First-principles data

PBEsol on HSE06 geometries predicts that Al on Si's site next to a vacancy of Si in diamond cubic Si (space group Fd-3m) (charge 0, spin 1/2, about C2h symmetry, nucleus: Si with 3 Si at 2.35 to 2.40 Å and 1 Al at 2.78 Å, 3.69 Å from the atom with the most spin, mean of 4 alike) (remark: sensitive to the k-mesh) has a Voronoi spin population of the atom of 0.041 electrons.